Simulation summary

Calculations on Zr3Nb3N4 (R32) with GGA-PBEsol (remark: without LO-TO splitting) yield a highest phonon wavenumber at q = 0 (without LO–TO splitting) of 598 1/cm.
With HSE, we obtain for NbAgRb2O4 (I-4) a theoretical density of 4.524 g/cm3, a ⟨dNN⟩ of 2.196 Å, a cell length a of 6.413 Å, a lattice parameter c of 7.778 Å and an average distance from Rb to its 4 nearest neighbors of 2.992 Å.
Calculations on Ti2WSi6 (C222) with SevenNet-0 (machine-learned potential) yield an E_form of -0.55 eV atom⁻¹.
With HSE, we obtain for ZrSn3S3Se5 (P3m1) (on the lattice of TiSn3S3Se5) a computed min. direct gap of 1.531 eV.
Calculations on La2GaSbTe6 (Cm) with r²SCAN+D3(BJ) yield a V/N of 36.8 Å^3/atom.
Calculations on AlAgTi (P63/mmc) with TPSS yield an E_form of -0.16 eV atom⁻¹.
With SOGGA, we obtain for VCa2O4 (Fd-3m) a computed bandgap of 0.00 eV.
Calculations on SnBr2I2 (C2/c) with PBEsol+D3(BJ) yield a V/N of 35.9 Å^3/atom.
Calculations on AlCoIrTi (F-43m) (at 8 GPa) with SevenNet-l3i5 (machine-learned potential) yield a V/N of 13.2 Å^3/atom.
Calculations on GaHg3La4 (R-3m) with PET-OMAD-S (machine-learned potential) yield a wavenumber of the lowest-lying optical phonon at the Brillouin zone centre (negative if imaginary) of 30.15 1/cm.
Calculations on CdPt2Fe (P4/mmm) with GGA-PBEsol yield a V/N of 15.0 Å^3/atom.
Calculations on LaPtIrGe2 (I-4m2) with GGA-PBEsol yield a V/N of 18.4 Å^3/atom.
With HSE, we obtain for Hf3Ti2CN4 (P-6m2) a computed bandgap of 0.00 eV.
Calculations on Ga3InP2As2 (P3m1) with vdW-DF2 yield a V/N of 25.7 Å^3/atom.
With HSE, we obtain for Pb6SSe5 (C2/m) (+0.5% biaxial strain in the (100) plane) (remark: without LO-TO splitting) a highest phonon wavenumber at q = 0 (without LO–TO splitting) of 165 1/cm.
With MS-B86bl, we obtain for Ga2B5N6P (R3m) a near-Fermi-level density of states (DOS, window half-width ≈ 0.4 eV) of 0.033 states/eV per atom.